Calculations on monoclinic NbHfO4 (space group C2/m, #12) with r2SCAN yield a V/N of 12 Å³ per atom.
Calculations on orthorhombic CuPd6Fe2 (space group Fmmm, #69) with r2SCAN yield a V/N of 14 Å³ per atom.
Calculations on cubic Si7C (space group P-43m, #215) with r2SCAN yield a V/N of 17 Å³ per atom.
Calculations on monoclinic Ta12InGd3O36 (space group Cm, #8) with r2SCAN yield a V/N of 12 Å³ per atom.